DFT results

interstitial-type H defect near the boundary of non-crystalline Al₂O₃ on non-crystalline SiO₂, 2.6 Å into the amorphous Al2O3 from interface 1, bonded to 1 O at charge +1, bonded to 2 Al at charge -1; HISS (remark: one site in one model; its depth differs with its charge; the same calculation in HSE06 missed its lab check); transition level above valence band of amorphous Al2O3 (+1/-1): 4.31 eV
interstitial O atom near the interface of Al₂O₃ with Al₀.₂₅Ga₀.₇₅N(0001), 5.4 Å into the Al0.25Ga0.75N from interface 2, the N face, (000-1), of Al0.25Ga0.75N against Al2O3, bonded to 2 Al + 2 Ga at charge +2, bonded to 2 Al + 1 N at charge 0; DFT-HSE06 (remark: one site in one model; a metastable level; includes a wider rearrangement of the stack; the defect moves or rebonds away from this site; this method missed its lab check); transition level above valence band of amorphous Al2O3 (+1/0): 2.32 eV; transition level below conduction band of amorphous Al2O3 (+1/0): 3.12 eV
an O vacancy near the interface of orthorhombic HfO2(100) on amorphous Al2O3, 2.1 Å into the orthorhombic HfO2 from interface 2, at a site bonded to 3 Hf; DFT-HSE06 (remark: one site in one model; this method missed its lab check); transition level above valence band of amorphous Al2O3 (+1/0): 3.43 eV; transition level below conduction band of amorphous Al2O3 (+1/0): 2.01 eV; transition level above valence band of orthorhombic HfO2 (0/-2): 5.26 eV; transition level below conduction band of orthorhombic HfO2 (0/-2): 0.78 eV; transition level above valence band of amorphous Al2O3 (0/-2): 4.74 eV; transition level below conduction band of amorphous Al2O3 (0/-2): 0.70 eV